* C2H6 adsorbed on Mo(111): rev-vdW-DF2 ΔE_ZPE upon adsorption 0.01 eV, q_Bader(ads) -0.05 e, change in work function due to adsorption of one adsorbate per 1.2 nm² -0.35 eV, highest harmonic vibrational frequency of the adsorbate 3015 cm^-1
* a-InGaZnO4 cooled at a rate of 270 × 10¹² K/s, O atom (bonded to 3 In and 1 Ga; 2.68 Å from the defect) at an O vacancy holding one H (charge -1; as H on metal; the missing O was bonded to 2 In, 1 Ga and 1 Zn; nearest metals In at 1.9 Å, Ga at 1.9 Å, Zn at 2.0 Å, In at 2.7 Å and Ga at 3.6 Å): r²SCAN (remark: such values missed their lab check; a learned potential made the glass; it may ionize in a larger cell; metals trap two of the electrons, and in HSE06 such forms are almost never as stable as charge +1) ¹⁷O C_Q 2.98 MHz, quadrupolar asymmetry parameter ηQ 0.43
* tungsten (Im-3m), stretched equally in all directions within (100), thickness unconstrained: GGA-PBEsol average in-plane true stress at 0.8% biaxial strain 4.71 GPa, average in-plane true stress at 2% biaxial strain 11.2 GPa, average in-plane true stress at 4% biaxial strain 20.7 GPa, average in-plane true stress at 6% biaxial strain 28.3 GPa, average in-plane true stress at 8% biaxial strain 33.3 GPa, average in-plane true stress at 8.6% biaxial strain 33.9 GPa
* gas-phase dissociative electron attachment e⁻ + Sn(SMe)4 → Sn(SMe)3⁻ + SMe: B2GP-PLYP-D3(BJ)//ωB97X-D3(BJ) (remark: not checked against measurements) thermodynamic threshold (T = 0 K) -0.12 eV
* β-Si3N4(0001) surface with 6.0 NH2/nm² and 6.0 NH/nm², reaction N-H* + BCl3 → N-BCl2* + HCl (first ligand exchange), 1.50 nm² surface cell: r2SCAN+rVV10 (remark: not checked against measurements) adsorption energy before reaction (negative if bound) -1.67 eV, energy of reaction between isolated reactants and isolated products -0.76 eV, ΔE_rxn from the separated reactants to the adsorbed products, prior to desorption -0.95 eV, desorption energy of the gas-phase product 0.19 eV
* Si–C hydrolysis (cluster: Si(NH2)3-CH2SiH3, model for: SiCN, reagent and solvent: water), 3 additional explicit water molecules, pure water, associative mechanism: r2SCAN-D4/SMD//B3LYP-D4 (remark: this method missed its lab check; the change with temperature is unreliable; probably overstates the barrier, as another protonated group would leave first) log10 of the per-bond transition state theory rate in s⁻¹ at 80 °C in pure H2O -6.4, log10 of the per-bond transition state theory rate in s⁻¹ at 160 °C in pure H2O -3.1
* indium antimonide (F-43m), cleavage along the (110) plane, indium and antimony in the top layer of each fracture surface, split between planes spaced 2.32 Å apart: r²SCAN rigid-body separation energy E_sep at a crack opening of 1.05 Å 0.805 J/m2, rigid-body separation energy E_sep at a crack opening of 1.4 Å 1.068 J/m2, rigid-body separation energy E_sep at a crack opening of 1.9 Å 1.315 J/m2, rigid-body separation energy E_sep at a crack opening of 2.6 Å 1.501 J/m2, rigid-body separation energy E_sep at a crack opening of 3.6 Å 1.556 J/m2, rigid separation energy in the large-separation limit 1.571 J/m2
* m-hafnium oxide, H–H defect pair (H_i–H_i), charge 0, C1 symmetry, atom: the other of the defect's two H, with 1 H and 2 Hf as neighbours: r²SCAN highest single-atom vibrational wavenumber with all other atoms frozen 3066 cm^-1, single-atom vibrational frequency along the axis of intermediate stiffness with all other atoms frozen 1228 cm^-1, Einstein wavenumber along the softest principal axis (all other atoms fixed) 644 cm^-1
* bare Ru(0001), Hf(NO3)4 adsorbed on a full inhibitor layer of acetylacetone (enol) (bound by Hacac → C5H7O2* + ½ H2; 2.5 per nm²), 1.57 nm² cell, gas at 10 Pa: transition-state theory on optB88-vdW//r2SCAN+rVV10 (remark: not checked against measurements; it binds more strongly between the inhibitors; the adsorbed precursor is ionized, so this holds only at about one per cell; with estimated vibrations) log10 of the equilibrium fractional coverage by the intact molecule at 250 °C, ignoring reactions -3.2
* shorted BaTiO3-based FeCAP (P4mm phase, (001) orientation) with Al(001) electrodes, 16 cation planes thick, ending in TiO2 below and BaO above, fcc Al strained to fit the film, abrupt single-domain model, polarized away from the top interface: LDA on r2SCAN+rVV10 geometries (remark: not checked against measurements; an electrode reconstructed; carriers spilled into the film in r2SCAN+rVV10, so barriers and fields reflect a pinned band edge, not the interface) electric field across the film thickness (negative when opposing the polarisation) 1.0 MV/cm
* gas-phase dissociative ionization e⁻ + EtCHO → CH2CH2CHO + H⁺ + 2 e⁻, parent molecule: propanal: ωB97M-V//ωB97X-D3(BJ) thermodynamic threshold (T = 0 K) 17.76 eV
* bare MgO(100), etch step *OH + *OH → *O + H2O(g) (H2O forming from OH and a neighbouring OH; once the site has reacted with 2 HBr), 1.41 nm² cell: rev-vdW-DF2//r2SCAN+rVV10 (remark: not checked against measurements; a higher saddle may lie on the way; the initial surface may have a lower form; the saddle covers only a later part of the step) reaction barrier 1.49 eV, max(E_later − E_earlier) over all pairs of states on the reaction pathway, desorption included 1.79 eV
* gaseous GeMe3(OCH2CF3)⁻, doublet, anion of: trimethyl(2,2,2-trifluoroethoxy)germane: ωB97X-D3(BJ) (remark: the ion is at best metastable) max. Hirshfeld spin population per Me ligand 0.20, Hirshfeld spin population on the 2,2,2-trifluoroethoxo ligand 0.20
* ligand-exchange equilibrium [MoOF3(OH)(H2O)] + HF ⇌ [MoOF4(H2O)] + H2O in water: ωB97M-V/SMD//B3LYP-D4 with no outer waters (remark: not checked against measurements, and ωB97M-V/SMD's mean absolute error on binding constants is 8.1 log units) log10 equilibrium constant (25 °C) 1.0, ΔG° of reaction at 25 °C -5.8 kJ mol⁻¹
* substrate-free 1L 2H-WSe2 with one I adatom: HSE highest thermodynamically stable charge state 0.00 e, q_min (stable charge states) -1 e
* a Ga vacancy with added H near the interface of amorphous Al2O3 on amorphous InGa3Zn2O8, 2.2 Å into the amorphous InGa3Zn2O8 from interface 1: r²SCAN (remark: one site in one model; a metastable level in HSE06; the glass itself may hold the carrier; the defect moves or rebonds away from this site; includes a wider rearrangement of the stack; the same calculation in HSE06 missed its lab check) ε(0/-1) − E_VBM, a-InGa3Zn2O8 1.03 eV
* CO adsorbed on an aluminum-terminated RuAl(100) slab precovered with 5.6 carbon atoms per nm², surface cell area 1.07 nm²: rev-vdW-DF2 (remark: the surface itself rearranges) q_Bader(ads) -0.53 e, work function shift upon adsorption 0.21 eV, highest harmonic vibrational frequency of the adsorbate 1862 cm^-1
* amorphous In-Zn oxide (In:Zn = 5:1), Zn atom (bonded to 4 O; 3.07 Å from the defect) at interstitial H (charge -1; as H on metal; nearest metals Zn at 1.6 Å, In at 1.9 Å, In at 2.9 Å, Zn at 3.1 Å and In at 3.5 Å): LAK on r2SCAN geometries (remark: such values missed their lab check; a learned potential made the glass; usually not the lowest form at this charge) C_Q(⁶⁷Zn) 18.4 MHz
* pristine (111) facet of Ag, ordered monolayer of the phosphonic acid C18H39O3P (R-PO(OH)2 → RPO3H* + ½ H2, R = octadecyl), 1-molecule cell, 4.63 molecules/nm²: r2SCAN+rVV10 on rev-vdW-DF2 geometries (remark: this kind of calculation missed its lab check; such changes were mostly too negative) work function shift relative to the uncoated surface -0.71 eV
* the gas-phase reaction Cd(OEt)2 → CdH(OEt) + MeCHO: PBE0-D3(BJ) (remark: not checked against measurements) enthalpy of activation at 298 K (one step) 133.5 kJ mol⁻¹, entropy change from reactants to transition state at 298 K and 1 bar, one step -5 J/(mol K)
* a-In–Ga–Zn–O with cation ratio In:Ga:Zn = 5:1:6, O atom (bonded to 1 In, 1 Ga and 1 Zn; to 2 In, 1 Ga and 1 Zn without the defect; 2.68 Å from the defect) at an O vacancy (charge +2; the missing O was bonded to 2 In and 1 Ga; nearest metals In at 2.2 Å, Ga at 2.5 Å, Zn at 3.2 Å, Zn at 3.3 Å and In at 3.3 Å): HSE06 on r2SCAN geometries (remark: such values missed their lab check; a learned potential made the glass; includes a lasting rearrangement of the glass) ¹⁷O C_Q 4.80 MHz
* zirconium nitride (Fm-3m), Cl bound to the Zr vacancy, Cl adjacent to 6 N and 4 Zr, including the cost of creating the Zr vacancy, relative to gas-phase Cl2 and pure zirconium: PBEsol on rescaled r2SCAN geometries (remark: not checked against measurements) solution energy without ZPE correction 6.33 eV, dissolution energy with r2SCAN zero-point correction 6.36 eV
* vapor-phase ligand metathesis of VOCl3 with BH3 giving VH(O)Cl2 and BH2Cl: transition-state theory with Eckart tunneling on ωB97M-V//ωB97X-D3(BJ) (remark: not checked against measurements; overstated, as the saddle lies below the reactants) log₁₀[k∞(100 °C)/(cm³ molec⁻¹ s⁻¹)] -12.8, log₁₀[k∞(200 °C)/(cm³ molec⁻¹ s⁻¹)] -13.0, log₁₀[k∞(300 °C)/(cm³ molec⁻¹ s⁻¹)] -13.0, log₁₀[k∞(400 °C)/(cm³ molec⁻¹ s⁻¹)] -13.1
* α-quartz SiO2(10-10) with 7.6 vicinal silanols per nm², etch step (*O)3Si(OH) + HF(g) → (*O)3SiF + H2O(g) (HF replacing OH), 1.31 nm² surface cell: rev-vdW-DF2//r2SCAN+rVV10 (remark: r2SCAN+rVV10 missed its lab check on barriers) Ea (from the adsorbed state) 1.19 eV, ΔE‡ measured from the separated reactants 0.56 eV, ΔE‡_rev (adsorbed products → TS) 1.25 eV